Calculated properties

* Bi<sub>8</sub>Te<sub>3</sub> (R-3m): r2SCAN+D3(BJ) volume 35.1 Å³/atom
* Na<sub>9</sub>AsTe<sub>3</sub> (Pm-3m): DFT (PBEsol) density 2.934 g/cm³, mean distance to the nearest neighbour 2.980 Å, lattice constant a 7.218 Å, mean distance from the As site to its 8 nearest neighbours 2.851 Å
* MoCo<sub>2</sub>Ti (I4/mmm), P = 2.5 GPa: r2SCAN meta-GGA density of states within about 0.2 eV of the Fermi level 1.082 states/eV per atom, mean Fermi velocity 3.400 10⁵ m/s
* Si<sub>2</sub>H<sub>2</sub>Cl<sub>4</sub> (P2<sub>1</sub>/c), P = 6 GPa: DFT-LDA (remark: without LO-TO splitting) highest zone-center phonon 2249 cm-1
* LiLa<sub>2</sub>O<sub>3</sub>H (Immm): DFT (PBEsol) formation energy -2.65 eV/atom
* LiNbPt<sub>2</sub> (P4/mmm): HSE06 hybrid DFT (remark: doubtful) mean Fermi velocity 8.245 10⁵ m/s
* Mg<sub>2</sub>LuTaO<sub>6</sub> (R3): r2SCAN meta-GGA shear modulus (Hill average) 89.18 GPa, Young's modulus (Hill average) 226.1 GPa, elastic constant C11 298.4 GPa, elastic constant C12 121.0 GPa, elastic constant C13 93.96 GPa
* Ca4Bi2O (I4/mmm), +3% biaxial strain in the (100) plane: DFT (PBEsol) volume 27.0 Å³/atom
* Hf6ScGaN (F-43m): LAK density of states within about 0.2 eV of the Fermi level 1.073 states/eV per atom
* CoNi<sub>2</sub> (Cmcm): EAM (force field) lowest optical phonon at the zone centre (negative if imaginary) 183.7 cm⁻¹
* Ti<sub>8</sub>Ir (I4/mmm), P = 4 GPa: r2SCAN meta-GGA change in volume -2.819 %
* cuprite (Cu<sub>2</sub>O), +2.25% [110]/[001] shear strain: HSE06 hybrid DFT calculated band gap 1.94 eV [measured: unstrained Cu2O (Pn-3m): band gap = 2.17 eV (300 K, direct)]